Simulation summary

Compound	Case	Functional	Remark	Result
amorphous Ga-Zn oxide (Ga:Zn = 5:1)	O atom (bonded to 3 Ga at 1.84 to 1.86 Å) (the higher in coupling of 2 such), defect-free, quenched sample 6	HSE06 on r2SCAN geometries	such values missed their lab check; a learned potential made the glass	¹⁷O quadrupole coupling C_Q (eQV_zz/h) 6.33 MHz
am-InGaZnO4	O atom (bonded to 1 Ga and 2 Zn; 2.70 Å from the defect) at interstitial H (charge +1; as a hydroxyl; nearest metals Ga at 2.6 Å, In at 2.7 Å, In at 2.7 Å, Ga at 3.0 Å and Zn at 3.4 Å)	LAK on r2SCAN geometries	such values missed their lab check; a learned potential made the glass; includes a lasting rearrangement of the glass	¹⁷O quadrupole coupling C_Q (eQV_zz/h) 5.86 MHz
amorphous In-Ga-Zn oxide (In:Ga:Zn = 2:3:1)	O atom (bonded to 2 In and 1 Ga; 2.58 Å from the defect) at an O vacancy holding two H (charge 0; as two H on metals; the missing O was bonded to 1 In, 2 Ga and 1 Zn; nearest metals Ga at 2.0 Å, Ga at 2.2 Å, In at 2.3 Å, Zn at 2.8 Å and Ga at 3.4 Å)	LAK on r2SCAN geometries	such values missed their lab check; a learned potential made the glass	¹⁷O quadrupole coupling C_Q (eQV_zz/h) 4.44 MHz
amorphous In-Ga oxide (In:Ga = 1:5)	O atom (bonded to 3 Ga at 1.86 to 1.89 Å), defect-free, quenched sample 7	HSE06 on r2SCAN geometries	such values missed their lab check; a learned potential made the glass	¹⁷O quadrupole coupling C_Q (eQV_zz/h) 4.64 MHz
amorphous In-Ga-Zn-O (In:Ga:Zn = 3:2:1)	O atom (bonded to 3 In and 1 Zn; 3.88 Å from the defect) at an O vacancy holding one H (charge +1; as H on metal; the missing O was bonded to 2 In and 1 Ga; nearest metals Ga at 1.8 Å, In at 2.2 Å, In at 2.3 Å, In at 3.6 Å and Ga at 3.7 Å)	r2SCAN	such values missed their lab check; a learned potential made the glass	¹⁷O quadrupole coupling C_Q (eQV_zz/h) 3.73 MHz; EFG asymmetry parameter η 0.22
amorphous In-Ga-Zn-O (In:Ga:Zn = 5:1:6)	O atom (bonded to 1 In and 3 Zn; to 1 In and 2 Zn without the defect; 2.78 Å from the defect) at interstitial H (charge -1; as H on metal; nearest metals Zn at 1.7 Å, Zn at 1.8 Å, Zn at 2.9 Å, Zn at 2.9 Å and In at 3.1 Å)	LAK on r2SCAN geometries	such values missed their lab check; a learned potential made the glass; usually not the lowest form at this charge	¹⁷O quadrupole coupling C_Q (eQV_zz/h) -3.16 MHz
amorphous In-Ga-Zn-O (In:Ga:Zn = 1:3:2)	O atom (bonded to 1 Ga and 3 Zn at 1.87 to 2.19 Å), defect-free, quenched sample 8	HSE06 on r2SCAN geometries	such values missed their lab check; a learned potential made the glass	¹⁷O quadrupole coupling C_Q (eQV_zz/h) -3.17 MHz
amorphous In-Ga oxide (In:Ga = 1:1)	O atom (bonded to 2 In and 1 Ga; 3.12 Å from the defect) at an O vacancy (charge 0; the missing O was bonded to 1 In and 2 Ga; nearest metals Ga at 1.5 Å, In at 1.6 Å, Ga at 2.6 Å, Ga at 3.3 Å and In at 3.4 Å)	r2SCAN	such values missed their lab check; a learned potential made the glass	¹⁷O quadrupole coupling C_Q (eQV_zz/h) 4.95 MHz; EFG asymmetry parameter η 0.32
amorphous In-Ga-O with In:Ga = 1:2	O atom (bonded to 3 In; 2.92 Å from the defect) at an O vacancy holding one H (charge +1; as H on metal; the missing O was bonded to 3 Ga; nearest metals Ga at 1.7 Å, Ga at 1.9 Å, Ga at 2.2 Å, In at 3.2 Å and Ga at 3.7 Å)	HSE06 on r2SCAN geometries	such values missed their lab check; a learned potential made the glass; includes a lasting rearrangement of the glass	¹⁷O quadrupole coupling C_Q (eQV_zz/h) 5.72 MHz
amorphous In-Zn oxide (In:Zn = 2:1)	O atom (bonded to 2 In and 1 Zn; 2.83 Å from the defect) at an O vacancy (charge +2; the missing O was bonded to 3 In and 1 Zn; nearest metals In at 2.3 Å, In at 2.3 Å, In at 2.6 Å, Zn at 2.7 Å and In at 3.3 Å)	r2SCAN	such values missed their lab check; a learned potential made the glass; includes a lasting rearrangement of the glass	¹⁷O quadrupole coupling C_Q (eQV_zz/h) 4.07 MHz; EFG asymmetry parameter η 0.17
amorphous In-Ga-Zn oxide (In:Ga:Zn = 2:1:2)	O atom (bonded to 2 In and 1 Zn; 3.21 Å from the defect) at an O vacancy with one H 2.2 Å away (charge -1; as H on metal; the missing O was bonded to 3 In and 1 Ga; the metals nearest to the vacant site are Ga at 1.6 Å, In at 2.2 Å, In at 2.5 Å, In at 2.5 Å and Ga at 3.4 Å)	LAK on r2SCAN geometries	such values missed their lab check; a learned potential made the glass; it may ionize in a larger cell; metals trap two of the electrons, and in HSE06 such forms are almost never as stable as charge +1	¹⁷O quadrupole coupling C_Q (eQV_zz/h) 4.01 MHz
amorphous Ga-Zn-O with Ga:Zn = 1:2	O atom (bonded to 4 Zn; 3.73 Å from the defect) at interstitial H (charge +1; as a hydroxyl; nearest metals Zn at 2.3 Å, Zn at 2.5 Å, Ga at 2.6 Å, Zn at 2.8 Å and Zn at 2.9 Å)	r2SCAN	such values missed their lab check; a learned potential made the glass	¹⁷O quadrupole coupling C_Q (eQV_zz/h) -1.20 MHz; EFG asymmetry parameter η 0.74
amorphous Ga-Zn-O with Ga:Zn = 2:1	O atom (bonded to 2 Ga and 1 Zn; 3.24 Å from the defect) at an O vacancy with two H 3.4 and 5.8 Å away (charge +2; as one H on metal and a hydroxyl; the missing O was bonded to 2 Ga and 1 Zn; the metals nearest to the vacant site are Ga at 1.7 Å, Ga at 2.0 Å, Zn at 2.2 Å, Ga at 3.3 Å and Zn at 3.4 Å)	LAK on r2SCAN geometries	such values missed their lab check; a learned potential made the glass; includes a lasting rearrangement of the glass	¹⁷O quadrupole coupling C_Q (eQV_zz/h) 5.50 MHz
amorphous Ga-Zn-O with Ga:Zn = 1:1	O atom (bonded to 2 Ga and 2 Zn at 1.85 to 2.08 Å), defect-free, quenched sample 4	r2SCAN	such values missed their lab check; a learned potential made the glass	¹⁷O quadrupole coupling C_Q (eQV_zz/h) 2.05 MHz; EFG asymmetry parameter η 0.59
amorphous In-Zn oxide (In:Zn = 1:2)	O atom (of a hydroxyl; neighbours Zn at 1.96 Å (which has 5 O), Zn at 2.02 Å (4 O), Zn at 2.03 Å (4 O); H at 0.968 Å; 0.97 Å from the defect) at interstitial H (charge +1; as a hydroxyl; nearest metals Zn at 2.5 Å, Zn at 2.6 Å, Zn at 2.6 Å, Zn at 2.7 Å and Zn at 2.9 Å)	r2SCAN	such values missed their lab check; a learned potential made the glass	¹⁷O quadrupole coupling C_Q (eQV_zz/h) -7.16 MHz; EFG asymmetry parameter η 0.22
amorphous In-Ga-O with In:Ga = 2:1	O atom (of a hydroxyl; neighbours Ga at 1.96 Å (which has 5 O), Ga at 2.28 Å (5 O), In at 2.28 Å (6 O); H at 0.990 Å; 0.99 Å from the defect) at interstitial H (charge +1; as a hydroxyl; nearest metals Ga at 2.4 Å, In at 2.6 Å, Ga at 2.7 Å, In at 2.7 Å and Ga at 2.8 Å)	LAK on r2SCAN geometries	such values missed their lab check; a learned potential made the glass	¹⁷O quadrupole coupling C_Q (eQV_zz/h) -4.76 MHz; EFG asymmetry parameter η 0.48
amorphous In-Ga-Zn oxide (In:Ga:Zn = 2:1:3)	O atom (bonded to 1 In, 1 Ga and 2 Zn; 3.38 Å from the defect) at interstitial H (charge +1; as a hydroxyl; nearest metals In at 2.4 Å, Zn at 2.4 Å, Zn at 2.5 Å, Zn at 2.6 Å and Zn at 2.7 Å)	r2SCAN	such values missed their lab check; a learned potential made the glass	¹⁷O quadrupole coupling C_Q (eQV_zz/h) -2.23 MHz; EFG asymmetry parameter η 0.55
am-Ga2O3	O atom (bonded to 3 Ga; 3.15 Å from the defect) at an O vacancy holding one H (charge +1; as H on metal; the missing O was bonded to 3 Ga; nearest metals Ga at 1.9 Å, Ga at 2.2 Å, Ga at 2.2 Å, Ga at 3.2 Å and Ga at 3.4 Å)	r2SCAN	such values missed their lab check; a learned potential made the glass	¹⁷O quadrupole coupling C_Q (eQV_zz/h) 5.95 MHz; EFG asymmetry parameter η 0.51
amorphous In-Ga-Zn-O (In:Ga:Zn = 3:1:1)	O atom (bonded to 1 In and 3 Zn; 3.20 Å from the defect) at an O vacancy (charge 0; the missing O was bonded to 2 In and 2 Zn; nearest metals Zn at 1.6 Å, Zn at 1.8 Å, In at 1.8 Å, In at 2.5 Å and Zn at 3.7 Å)	HSE06 on r2SCAN geometries	such values missed their lab check; a learned potential made the glass	¹⁷O quadrupole coupling C_Q (eQV_zz/h) -1.29 MHz
amorphous In-Ga-Zn-O (In:Ga:Zn = 1:4:1)	O atom (bonded to 2 In, 1 Ga and 1 Zn; 3.45 Å from the defect) at an O vacancy (charge 0; the missing O was bonded to 2 Ga and 1 Zn; nearest metals Ga at 1.5 Å, Ga at 1.6 Å, Zn at 2.2 Å, Zn at 3.6 Å and Zn at 3.6 Å)	HSE06 on r2SCAN geometries	such values missed their lab check; a learned potential made the glass	¹⁷O quadrupole coupling C_Q (eQV_zz/h) 3.29 MHz
amorphous In2O3	O atom (bonded to 4 In; 2.77 Å from the defect) at interstitial H (charge +1; as a hydroxyl; nearest metals In at 2.5 Å, In at 2.6 Å, In at 2.6 Å, In at 3.0 Å and In at 3.4 Å)	r2SCAN	such values missed their lab check; a learned potential made the glass	¹⁷O quadrupole coupling C_Q (eQV_zz/h) 4.35 MHz; EFG asymmetry parameter η 0.51
amorphous In-Zn oxide (In:Zn = 5:1)	O atom (bonded to 4 In; 3.37 Å from the defect) at an O vacancy holding two H (charge +2; as one H on metal and a hydroxyl; the missing O was bonded to 2 In and 1 Zn; nearest metals Zn at 1.9 Å, In at 2.3 Å, In at 2.5 Å, Zn at 2.7 Å and In at 3.4 Å)	r2SCAN	such values missed their lab check; a learned potential made the glass	¹⁷O quadrupole coupling C_Q (eQV_zz/h) -3.72 MHz; EFG asymmetry parameter η 0.39